zinc-blende ZnTe, germanium at the zinc position, neutral, 1e20 defects/cm³ by PBEsol (partly with r2SCAN force constants) + T-matrix and Boltzmann transport (remark: the same calculation in r2SCAN missed its lab check; from a small supercell, whose images affect the defect strongly) -> phonon heat conductivity at a temperature of 200 K 9.84 W/(m K), phonon heat conductivity at a temperature of 400 K 5.64 W/(m K), phonon heat conductivity at a temperature of 600 K 3.93 W/(m K)
fully strained Al0.25Ga0.75N on (0001) GaN, Al atom (bonded to 3 N at 1.85 Å; 2.1 Å from the defect's centre; 1.4 Å into the Al0.25Ga0.75N from the interface at the Ga face (0001) of GaN) at an N vacancy (charge +1; 3.5 Å into the Al0.25Ga0.75N from the interface at the Ga face (0001) of GaN) in a stack by HSE06 (remark: one small model of the interface; the alloy is an ordered stand-in) -> IAO atomic charge of aluminum in the electronic ground state 1.00 e
amorphous gallium zinc oxide with an atomic Ga:Zn ratio of 2:1, Ga atom (neighbours O at 1.80, 1.87 and 1.90 Å; H at 1.60 Å; nearest metal Ga at 2.83 Å; 1.6 Å from the defect) at an O vacancy holding one H (charge +1; as H on metal; the missing O was bonded to 2 Ga and 2 Zn; nearest metals Ga at 1.7 Å, Ga at 2.2 Å, Zn at 2.5 Å, Zn at 2.5 Å and Zn at 2.9 Å) by HSE06 ΔSCF on r2SCAN geometries (remark: not checked against measurements; a learned potential made the glass; without the cell's charged background, about 0.2 eV higher per unit of positive charge) -> gallium 2p core-level binding energy minus its mean value in the film without defects 0.13 eV
wurtzite aluminium nitride (space group P6_3mc), hafnium at the aluminum position neighboring oxygen at the nitrogen position, charge -1, spin 1/2, about Cs symmetry, nucleus: Al with 4 N at 1.86 to 1.90 Å, 3.32 Å from the atom with the most spin, mean of 2 alike by HSE06 (remark: the isotropic part lacks core polarization) -> a_iso(²⁷Al) 27.2 MHz, ²⁷Al anisotropic hyperfine constant b (A∥ = a + 2b) 1.55 MHz
rhombohedral dibismuth triselenide (space group R-3m), interstitial copper atom, with the pure elements as reservoirs by HSE06 (remark: a lower state may be missing; not checked against measurements) -> energy of defect formation with the Fermi level at the gap centre -0.12 eV, q minimizing the formation energy E_f(q) at EF = Eg/2 above the VBM 1 e, formation energy (charge +1, Fermi level at VBM) -0.54 eV
a shorted capacitor of polar (Pca21) Hf0.5Zr0.5O2 (001) between O-ended RuO2(100) electrodes, 8 cation planes thick, ordered alloy, rutile RuO2 strained to fit the film, abrupt single-domain model, polarization counted from cubic fluorite, with 1/2 H added for each outermost cation at its top interface, at the top electrode by PBEsol with a finer k-mesh on r2SCAN+rVV10 geometries (remark: the same calculation in r2SCAN+rVV10 missed its lab check; an electrode reconstructed; sensitive to spin; includes any change in the interface's bonding) -> change in electron barrier height on polarisation reversal (pointing away from the electrode minus towards it) 0.75 eV
the transition state of the gas-phase protolysis ZrCl4 + PH3 → Zr(PH2)Cl3 + HCl, singlet path by ωB97X-D3(BJ) -> interatomic distance R(H-Cl) of the incipient bond 1.44 Å, Mayer bond order (MBO) of the H–Cl bond being formed 0.60
amorphous oxide with a metal composition of In:Ga:Zn = 1:3:2, O atom (bonded to 1 In, 1 Ga and 2 Zn; 3.75 Å from the defect) at an O vacancy with one H 2.6 Å away (charge -1; as H on metal; the missing O was bonded to 1 Ga and 3 Zn; the metals nearest to the vacant site are Ga at 1.5 Å, Zn at 1.7 Å, Zn at 1.8 Å, Zn at 3.0 Å and Ga at 3.3 Å) by r2SCAN (remark: such values missed their lab check; a learned potential made the glass; metals trap two of the electrons, and in HSE06 such forms are almost never as stable as charge +1; the sign means little, as η is near 1) -> oxygen-17 quadrupolar coupling C_Q -1.51 MHz, quadrupole asymmetry parameter η 0.94